First-principles data

We ran r2SCAN on SnSi$_2$ (space group #119) (+2% biaxial strain in the (001) plane, other dimensions held) and found that its elastic strain energy is 9.931 meV per atom and its average in-plane stress (tensile positive) is 3.098 GPa.
We ran LDA on copper thiophosphate (space group #31) (-1.5% biaxial strain in the (010) plane) and found that its elastic strain energy is 3.833 meV per atom and its average in-plane stress (tensile positive) is -2.511 GPa.
We ran r2SCAN on Mg3Hf2TiIr3Al3 (space group Imm2) (+1.5% biaxial strain in the (001) plane) (remark: without LO-TO splitting) and found that its highest phonon wavenumber at q = 0 (without LO–TO splitting) is 385 cm^-1.
When delta-AuSn (space group P63/mmc) (-0.5% uniaxial strain along [11-20]) is calculated with r2SCAN (remark: doubtful: the k-mesh, or the interpolation on it, may be too coarse), the lattice parameter c is 5.598 Å, the mass density is 11.40 g/cm³, the minimum first-shell coordination distance d$_{min}$ of Au is 2.799 Å, the distance from Au to its farthest first-shell neighbor is 2.879 Å and the mean transverse strain ε$_{trans}$ is 0.227 %. In experiments on unstrained AuSn (NiAs type, P63/mmc), a = 4.32, c = 5.53 Å. In experiments on unstrained AuSn (δ, NiAs type, P63/mmc), the density is 11.74 g/cm³.
We ran PBEsol on Cd$_3$Zn$_3$SeTe$_5$ (space group #156) and found that its G$_{Hill}$ is 16.85 GPa, its Hill Young's modulus E$_H$ is 45.01 GPa, its C$_{11}$ is 66.59 GPa, its C$_{12}$ is 34.57 GPa and its C$_{13}$ is 30.17 GPa.
We ran r²SCAN+rVV10 on Ba$_2$NiLi (space group #160) and found that its mean atomic volume is 36 Å³ per atom.
When MgGeSe$_2$ (space group #186) is calculated with DSH, the calculated lowest direct bandgap is 2.805 eV.
We ran r2SCAN on rutile titania (space group #136) (remark: doubtful: two programs disagree under PBEsol) and found that its static relative permittivity is 489. In the lab, it shows a static permittivity of 173 (rutile, single crystal, along the principal crystal axis).
When BaNiAs2 (space group Cmcm) is calculated with PBEsol, the mean atomic volume is 21 Å³ per atom.
We ran HSE06 on Ag$_2$HgSnSTe$_3$ (space group #8) (at 4 GPa) and found that its calculated lowest direct bandgap is 0.888 eV.
We ran optB86b-vdW on MoPt$_3$ (space group #139) and found that its mean atomic volume is 15 Å³ per atom.
When CoPdPt2N (space group P4/mmm) is calculated with PBEsol (remark: without LO-TO splitting), the highest phonon wavenumber at q = 0 (without LO–TO splitting) is 673 cm^-1.
We ran r2SCAN on Ta$_3$Ge$_2$Sn (space group #156) and found that its mean atomic volume is 21 Å³ per atom.
When Rb$_2$AuH$_5$ (space group #107) is calculated with WC, the ΔH$_f$ is -0.3 eV per atom.
We ran PBEsol on Sr$_3$AsBi (space group #59) and found that its effective mass of electrons is 0.11 m₀.
We ran HSE06 on ReAlGe (space group P4/nmm) (on the lattice of ReAlSi) and found that its calculated bandgap is 0.8 eV.
When nickel monoboride (space group #62) is calculated with PBEsol, the lowest optical-branch frequency at the BZ center (negative for an imaginary mode) is 178.5 cm^-1.
We ran r2SCAN on NaAlI4 (space group I-4) and found that its mass density is 3.248 g/cm³, its mean nearest-neighbour (NN) spacing is 2.649 Å, its a-axis lattice constant is 7.240 Å, its lattice parameter c is 10.88 Å and its average distance from the Na site to its 4 nearest neighbors is 3.117 Å.
We ran PBEsol on IrCuGaAl (space group #67) and found that its mean atomic volume is 13 Å³ per atom.
We ran PET-OMat-S (machine-learned potential) on NaHTe (space group #11) and found that its ΔH$_f$ is -0.4 eV per atom.
When Sr$_2$ZnAs$_2$ (space group #156) is calculated with PBEsol, the lowest optical-branch frequency at the BZ center (negative for an imaginary mode) is 53.26 cm^-1.
We ran HSE06 on ScMnNiRh (space group #47) and found that its near-Fermi-level density of states (DOS, window half-width ≈ 0.4 eV) is 0.163 states/eV per atom, its spin polarization ratio near the Fermi energy is 47.78 %, its max. Γ phonon freq. (computed cell) is 289.2 cm^-1, its maximum local spin moment is 4.251 μ_B and its mixing energy relative to ScMnRh$_2$ and ScMnNi$_2$ in the P4/mmm structure is -47.15 meV per atom.
We ran rMS-RPBEl on NbNi$_2$ (space group #191) and found that its near-Fermi-level density of states (DOS, window half-width ≈ 0.2 eV) is 1.391 states/eV per atom and its avg. Fermi velocity v$_F$ is 3.159 10⁵ m/s.
When Hf$_2$InN (space group #194) is calculated with HSE12s+SOC, the calculated bandgap is 0.0 eV.